First-principles data

MoZrSi (P6̄2m, No. 189) | PBEsol (remark: doubtful) | electron-phonon resistivity at 300 K 121.7 μΩ cm
LaRu2In2B (P4/mmm) | PBEsol | electron-phonon resistivity at 300 K 33.6 μΩ cm
Mg₃La (P6₃/mmc, No. 194) | r2SCAN | electron-phonon resistivity at 300 K 109.5 μΩ cm
InCu₇ (Fm3̄m, No. 225), constrained to the Pt₇In lattice | PBEsol | electron-phonon resistivity at 300 K 12.5 μΩ cm
Pd₅MgSe (P4/mmm, No. 123) | PBEsol | electron-phonon resistivity at 300 K 23.9 μΩ cm
ScZr4TiSi4 (P4/m) | PBEsol | electron-phonon resistivity at 300 K 79.7 μΩ cm
PtAgRuTi (Pmmm, No. 47) | PBEsol (remark: doubtful: the cell's symmetry or starting geometry may have kept it from a lower structure) | electron-phonon resistivity at 300 K 38.3 μΩ cm
SnCuAuZr (Pmmm, No. 47) | PBEsol | electron-phonon resistivity at 300 K 26.0 μΩ cm
CuIrWV (Pmmm, No. 47) | PBEsol | electron-phonon resistivity at 300 K 16.2 μΩ cm
α-tantalum, under biaxial strain of -1% in the (111) plane | PBEsol | electron-phonon resistivity at 300 K 12.4 μΩ cm; vs measured: unstrained Ta (Im-3m): resistivity = 12.45 μΩ cm (293 K)
Cd₅Mg (P6̄2m, No. 189) | r2SCAN | electron-phonon resistivity at 300 K 12.7 μΩ cm
CdZr₃C (Pm3̄m, No. 221), constrained to the Zr₃InC lattice | PBEsol | electron-phonon resistivity at 300 K 32.8 μΩ cm
Zn₄Ag (C2/m, No. 12) | PBEsol | electron-phonon resistivity at 300 K 6.4 μΩ cm
IrRu₅W₂ (Amm2, No. 38) | r2SCAN | electron-phonon resistivity at 300 K 20.4 μΩ cm
TiSc₄N₄ (I4/m, No. 87) | r2SCAN | electron-phonon resistivity at 300 K 31.1 μΩ cm
LaMg₆Ca (P6̄m2, No. 187) | PBEsol | electron-phonon resistivity at 300 K 84.7 μΩ cm
ZnSrBa (P4/mmm, No. 123), constrained to the BaCaZn lattice | PBEsol | electron-phonon resistivity at 300 K 41.9 μΩ cm
Mo₂Nb₃TaC₃ (P3m1, No. 156) | r2SCAN | electron-phonon resistivity at 300 K 24.6 μΩ cm
PdLaGe₂Si (I4mm, No. 107) | r2SCAN | electron-phonon resistivity at 300 K 17.5 μΩ cm
Au₄PdSc (C2/m, No. 12) | r2SCAN | electron-phonon resistivity at 300 K 17.3 μΩ cm
SnVTa (Imma, No. 74), constrained to the TaVAl lattice | PBEsol | electron-phonon resistivity at 300 K 56.0 μΩ cm
NiAlRu₂ (Pmm2, No. 25) | r2SCAN | electron-phonon resistivity at 300 K 18.9 μΩ cm
MoIr2Si2 (P-3m1) | r2SCAN | electron-phonon resistivity at 300 K 25.9 μΩ cm
RhPtMo₂ (I4/mmm, No. 139) | PBEsol | electron-phonon resistivity at 300 K 13.6 μΩ cm
TiW₃ (Fm3̄m, No. 225) | PBEsol | electron-phonon resistivity at 300 K 6.8 μΩ cm
ZnIrSr₂ (Amm2, No. 38) | PBEsol | electron-phonon resistivity at 300 K 23.5 μΩ cm
Rh₂LaCa (Fm3̄m, No. 225) | r2SCAN | electron-phonon resistivity at 300 K 13.5 μΩ cm
VMo₄ZrN₆ (R3, No. 146) | PBEsol | electron-phonon resistivity at 300 K 38.4 μΩ cm
Ga₄Pt₂CaSr (Amm2, No. 38) | r2SCAN | electron-phonon resistivity at 300 K 27.4 μΩ cm
fluorite-type cobalt disilicide | r2SCAN | electron-phonon resistivity at 300 K 8.9 μΩ cm; vs measured: resistivity = 15 μΩ cm (single crystal, 298 K, high residual resistivity from defects)
YZn₂Sr (Fm3̄m, No. 225) | PBEsol | electron-phonon resistivity at 300 K 36.6 μΩ cm
ScPd5As (P4/mmm) | PBEsol | electron-phonon resistivity at 300 K 17.1 μΩ cm